According to r²SCAN shifted to the HSE06 gap, orthorhombic Y(SeO3)Br (Pnma) has a na(589 nm) of 1.83, a nb(589 nm) of 1.86 and a c-axis refractive index at 589 nm of 1.93. At the r²SCAN+rVV10 shifted to the HSE06 gap level, Sr3Ce2HfP6 (C2/m) shows a n(589 nm) at 6° from the a axis of 3.92, a nb(589 nm) of 3.83 and a refractive index (589 nm, nearly ⊥ ab plane) of 3.14. At the r²SCAN+rVV10 shifted to the HSE06 gap level, monoclinic Rb2MgThSe4 (P2/m) shows a refractive index (589 nm, nearly ⊥ ab plane) of 2.30, a nb(589 nm) of 2.43 and a n(589 nm) at 7° from the a axis of 2.46. According to r²SCAN+rVV10 shifted to the HSE06 gap, monoclinic RbKSiSeS2 (C2/m) has a nb(589 nm) of 1.92, a RI (589 nm, ⊥ bc plane) of 2.02 and a c-axis refractive index at 589 nm of 2.08. At the r²SCAN shifted to the HSE06 gap level, ZnC2O4 (P21/c) shows a refractive index (589 nm, nearly ⊥ ab plane) of 1.63, a nb(589 nm) of 1.65 and a n(589 nm) at 5° from the a axis of 1.92. At the r²SCAN+U shifted to the HSE06 gap level, Ra2YWO6 (R-3m) shows an ordinary refractive index at 589 nm of 2.00 and a c-axis refractive index at 589 nm of 2.03. According to r²SCAN+U+rVV10 shifted to the HSE06 gap, monoclinic CsKMnCl4 (P21/m) has a nb(589 nm) of 1.66, a refractive index (589 nm, nearly ⊥ bc plane) of 1.66 and a n at 589 nm along the indicatrix axis 10° from the crystallographic c axis of 1.68. At the r²SCAN shifted to the HSE06 gap + SOC level, rhombohedral RbAuCl2 (R-3m) shows an ordinary refractive index at 589 nm of 1.54 and a c-axis refractive index at 589 nm of 1.71. According to r²SCAN shifted to the HSE06 gap, GaPO2S2 (P1) has a n(589 nm) at 5° from the a axis of 1.81, a n(589 nm) at 28° from the b axis of 2.02 and a n at 589 nm along the indicatrix axis 47° from the crystallographic c axis of 2.13. According to r²SCAN+rVV10 shifted to the HSE06 gap, AgAlBrCl3 (P1) has a n at 589 nm along the indicatrix axis 16° from the crystallographic c axis of 1.74, a n(589 nm) at 47° from the a axis of 1.77 and a n(589 nm) at 46° from the a axis of 1.77. At the r²SCAN+rVV10 shifted to the HSE06 gap level, trigonal LiPbPuCl6 (P-31c) shows an ordinary refractive index at 589 nm of 1.82 and a c-axis refractive index at 589 nm of 1.80. According to r²SCAN shifted to the HSE06 gap, KTlBa2F8 (P2/m) has a n(589 nm) at 28° from the a axis of 1.52, a n at 589 nm along the indicatrix axis 33° from the crystallographic c axis of 1.55 and a nb(589 nm) of 1.55. According to r²SCAN+rVV10 shifted to the HSE06 gap, La3GaTe6 (Cmc21) has a na(589 nm) of 3.58, a nb(589 nm) of 3.32 and a c-axis refractive index at 589 nm of 3.52. At the r²SCAN shifted to the HSE06 gap level, monoclinic PbYAgS3 (C2/m) shows a n at 589 nm along the indicatrix axis 3° from the crystallographic c axis of 2.96, a nb(589 nm) of 3.10 and a refractive index (589 nm, nearly ⊥ bc plane) of 3.32. According to r²SCAN+rVV10 shifted to the HSE06 gap, Rb3TlBr4 (I4/mmm) has an ordinary refractive index at 589 nm of 1.81 and a c-axis refractive index at 589 nm of 1.79. At the r²SCAN shifted to the HSE06 gap level, orthorhombic Sc3GaS6 (Cmc21) shows a na(589 nm) of 2.89, a nb(589 nm) of 2.82 and a c-axis refractive index at 589 nm of 2.85. According to r²SCAN+rVV10 shifted to the HSE06 gap, triclinic Rb2AgNp3S8 (P1) has a n(589 nm) at 35° from the b axis of 2.23, a n(589 nm) at 17° from the a axis of 2.28 and a n at 589 nm along the indicatrix axis 25° from the crystallographic c axis of 2.26. According to r²SCAN+rVV10 shifted to the HSE06 gap, AgTe (Pnma) has a na(589 nm) of 4.17, a nb(589 nm) of 4.44 and a c-axis refractive index at 589 nm of 4.10. At the r²SCAN shifted to the HSE06 gap level, NaSrLaH6 (P3) shows an ordinary refractive index at 589 nm of 2.01 and a c-axis refractive index at 589 nm of 2.02. According to r²SCAN+U+rVV10 shifted to the HSE06 gap, trigonal Cs3AgCo2Cl8 (P-3m1) has an ordinary refractive index at 589 nm of 1.72 and a c-axis refractive index at 589 nm of 1.76. At the r²SCAN+rVV10 shifted to the HSE06 gap level, monoclinic KCeAlS4 (P21/m) shows a c-axis refractive index at 589 nm of 2.77, a nb(589 nm) of 3.29 and a RI (589 nm, ⊥ bc plane) of 3.17. According to r²SCAN+rVV10 shifted to the HSE06 gap, trigonal KPbBiBr6 (P-31c) has an ordinary refractive index at 589 nm of 2.15 and a c-axis refractive index at 589 nm of 2.12. At the r²SCAN+rVV10 shifted to the HSE06 gap level, monoclinic K3Sc2NpTe6 (C2/m) shows a refractive index at 589 nm normal to the ab plane of 2.69, a n(589 nm) at 4° from the a axis of 3.28 and a n(589 nm) at 4° from the b axis of 3.57. At the r²SCAN+U shifted to the HSE06 gap level, monoclinic Fe(TeO3)F (P21/c) shows a nb(589 nm) of 2.02, a refractive index (589 nm, nearly ⊥ bc plane) of 2.12 and a n at 589 nm along the indicatrix axis 4° from the crystallographic c axis of 2.19. According to r²SCAN+rVV10 shifted to the HSE06 gap, tetragonal Zn2SnSe4 (I-42m) has an ordinary refractive index at 589 nm of 3.08 and a c-axis refractive index at 589 nm of 3.00. At the r²SCAN shifted to the HSE06 gap + SOC level, monoclinic PbZnP2O7 (P21/c) shows a refractive index (589 nm, nearly ⊥ ab plane) of 1.81, a nb(589 nm) of 1.82 and a n(589 nm) at 10° from the a axis of 1.84. According to r²SCAN shifted to the HSE06 gap + SOC, LaBiF6 (Amm2) has a na(589 nm) of 1.78, a nb(589 nm) of 1.79 and a c-axis refractive index at 589 nm of 1.75. According to r²SCAN shifted to the HSE06 gap, monoclinic Rb2PuO2F4 (C2/m) has a n at 589 nm along the indicatrix axis 37° from the crystallographic c axis of 1.53, a nb(589 nm) of 1.55 and a n(589 nm) at 39° from the a axis of 1.75. At the r²SCAN+U shifted to the HSE06 gap level, Ni2MnV3(PO4)6 (P1) shows a n at 589 nm along the indicatrix axis 29° from the crystallographic c axis of 1.40, a n(589 nm) at 58° from the a axis of 1.67 and a n(589 nm) at 49° from the b axis of 1.82. According to r²SCAN shifted to the HSE06 gap, monoclinic Li4ZrS4 (C2/m) has a n at 589 nm along the indicatrix axis 6° from the crystallographic c axis of 2.40, a refractive index (589 nm, nearly ⊥ bc plane) of 2.47 and a nb(589 nm) of 2.75. At the r²SCAN shifted to the HSE06 gap level, triclinic KEuMo2O8 (potassium europium double molybdate) (P-1) shows a n at 589 nm along the indicatrix axis 45° from the crystallographic c axis of 1.99, a n(589 nm) at 37° from the b axis of 2.02 and a n(589 nm) at 29° from the a axis of 2.02. At the r²SCAN+rVV10 shifted to the HSE06 gap level, Cs3Nd2ScTe6 (C2/m) shows a refractive index at 589 nm normal to the ab plane of 2.70, a nb(589 nm) of 3.03 and a na(589 nm) of 3.04.